DFT results

Li2AgAsS4 (space group No. 121) / r2SCAN shifted to the HSE06 gap / refractive index at 589 nm (across c): 2.48 / refractive index at 589 nm (along c): 2.37
C10H22N4O8 (space group P1) / r2SCAN+rVV10 shifted to the HSE06 gap / refractive index at 589 nm (at 39° from b): 1.52 / refractive index at 589 nm (at 15° from c): 1.64 / refractive index at 589 nm (at 32° from a): 1.78